- Mg3IrAg in Cmcm: r²SCAN imaginary part of the interband dielectric function at 0.5 eV 96, imaginary part of the interband dielectric function at 0.75 eV 58, imaginary part of the interband dielectric function at 1 eV 35, imaginary part of the interband dielectric function at 1.25 eV 26, imaginary part of the interband dielectric function at 1.5 eV 17, imaginary part of the interband dielectric function at 2 eV 12
- Ca3Ge3Si in C2/m: r²SCAN imaginary part of the interband dielectric function at 0.5 eV 29, imaginary part of the interband dielectric function at 0.75 eV 27, imaginary part of the interband dielectric function at 1 eV 23, imaginary part of the interband dielectric function at 1.25 eV 21, imaginary part of the interband dielectric function at 1.5 eV 16, imaginary part of the interband dielectric function at 2 eV 12
- TiNb3In2C2 in P3m1: r²SCAN imaginary part of the interband dielectric function at 3 eV 18, imaginary part of the interband dielectric function at 5 eV 15
- Ti3Ru2Au in P4/mmm: r²SCAN imaginary part of the interband dielectric function at 0.5 eV 37, imaginary part of the interband dielectric function at 0.75 eV 32, imaginary part of the interband dielectric function at 1 eV 37, imaginary part of the interband dielectric function at 1.25 eV 31, imaginary part of the interband dielectric function at 1.5 eV 27, imaginary part of the interband dielectric function at 2 eV 27
- Ca3Pt2Sn4 in C2/m: r²SCAN imaginary part of the interband dielectric function at 0.5 eV 41, imaginary part of the interband dielectric function at 0.75 eV 39, imaginary part of the interband dielectric function at 1 eV 30, imaginary part of the interband dielectric function at 1.25 eV 25, imaginary part of the interband dielectric function at 1.5 eV 20, imaginary part of the interband dielectric function at 2 eV 13
- MoIr3 in Pmmn: r²SCAN imaginary part of the interband dielectric function at 3 eV 37, imaginary part of the interband dielectric function at 5 eV 11
- CaZn11Si in C2/m: r²SCAN imaginary part of the interband dielectric function at 0.5 eV 98, imaginary part of the interband dielectric function at 0.75 eV 85, imaginary part of the interband dielectric function at 1 eV 78, imaginary part of the interband dielectric function at 1.25 eV 64, imaginary part of the interband dielectric function at 1.5 eV 51, imaginary part of the interband dielectric function at 2 eV 37
- Sr2Ni3AuSb4 in P-4m2: r²SCAN imaginary part of the interband dielectric function at 3 eV 9.7, imaginary part of the interband dielectric function at 5 eV 7.4
- VFe2Ir in P4/mmm: r²SCAN imaginary part of the interband dielectric function at 0.5 eV 44, imaginary part of the interband dielectric function at 0.75 eV 33, imaginary part of the interband dielectric function at 1 eV 27, imaginary part of the interband dielectric function at 1.25 eV 25, imaginary part of the interband dielectric function at 1.5 eV 30, imaginary part of the interband dielectric function at 2 eV 55
- Ti3NbN in C2/m: r²SCAN imaginary part of the interband dielectric function at 0.5 eV 93, imaginary part of the interband dielectric function at 0.75 eV 53, imaginary part of the interband dielectric function at 1 eV 40, imaginary part of the interband dielectric function at 1.25 eV 34, imaginary part of the interband dielectric function at 1.5 eV 29, imaginary part of the interband dielectric function at 2 eV 22
- K5(CN2)3 in Im-3m: r²SCAN imaginary part of the interband dielectric function at 3 eV 0.00, imaginary part of the interband dielectric function at 5 eV 0.11
- CaLa2Sc in P4/mmm: r²SCAN imaginary part of the interband dielectric function at 3 eV 8.3, imaginary part of the interband dielectric function at 5 eV 3.1